We ran r2SCAN+rVV10 on the band of the antisymmetric Si-O stretch of O bonded to two Si (the higher in wavenumber of 2 such; one mode per cell) on SiO2(101) (α-cristobalite) terminated by 2.4 OH and 2.4 trimethylsilyloxy groups per nm² (1.6 nm² supercell) (remark: one of several forms of this termination) and found that its avg. bond length (stretching bonds) is 1.622 angstrom, its Cartesian interatomic force constant along the bond is 25.5 eV/Å² and its relative contribution of the named vibration to the band is 79 %.